Simulation summary

Formula, Space group, System, Method, Remark, Result
Ruddlesden–Popper Sr3Ti2O7, #139, (001) face, the study of adsorption in HSE06 (starting from r2SCAN's structures), -, H2O adsorption energy (HSE06) -0.78 eV
Lu2Sn2O7, Fd-3m, -, r²SCAN, -, shear modulus G 105 GPa; E 267 GPa
Be2SnGeAs4, #82, indium replacing tin, a hydrogen-like model (on r2SCAN's band mass), a hydrogen-like estimate, acceptor energy level EA measured from the top of the valence band 0.03 eV; ionisation energy of the defect's deepest level with respect to the closer band edge 0.03 eV
Gd3Ni6Si2, #229, -, r²SCAN, -, ΔEf -0.6 eV atom⁻¹
Mg2Ag5Sn, #123, -, r2SCAN+rVV10, -, shear modulus G 20 GPa; E 57 GPa
Ba2AgAl7, #99, -, r²SCAN, -, volume 23 Å^3/atom
Mn3PdO8, R-3m, -, "the RPA on parting layers (on PBEsol's orbitals, with r2SCAN+U+rVV10's spacing and relaxation)", -, E_exf (RPA) 19.7 meV/Å²
Ag16ZnBe7Ge8S32, #82, -, r2SCANh, -, ΔEf -0.6 eV atom⁻¹
AcNbO4, I41/a, (001) surface, "HSE06, as a correction to r2SCAN", -, E_vac − EC (HSE06) 1.81 eV; ionization energy I from DFT-HSE06 7.86 eV
Hf4NbN4, I4/m, (001) surface, r²SCAN, -, surface energy per unit area 1.8 J/m^2
InHf6N3, #11, (100) face, GGA-PBEsol, -, surface energy per unit area 1.6 J/m^2
LaCoSb2, #129, (100) face, r2SCAN+rVV10, -, surface energy per unit area 1.1 J/m^2
Ba2La3Si7, #189, -, r²SCAN, -, ΔEf -0.7 eV atom⁻¹
Ta2NbC3, Immm, -, r²SCAN, -, surface energy γ of the lowest-energy face in its most stable termination at the carbon-rich limit 1.68 J/m^2; C-rich-limit work function ϕ of the energetically favoured termination of the easiest-to-form face 3.59 eV
Sc3Hf5N8, #166, (01-12) face, r²SCAN, "on the ScHf3N4 side of (01−12), O next to Hf, H to Hf and N", activation barrier Ea for H2O(ads) dissociation calculated with the r2SCAN functional 0.20 eV; TS energy for H2O bond scission calculated with the r2SCAN meta-GGA -0.514 eV
Dy3CrO6, #148, -, r²SCAN, -, density 7.89 g/cm3; signed distance to the hull of all other phases (positive above) 33 meV atom⁻¹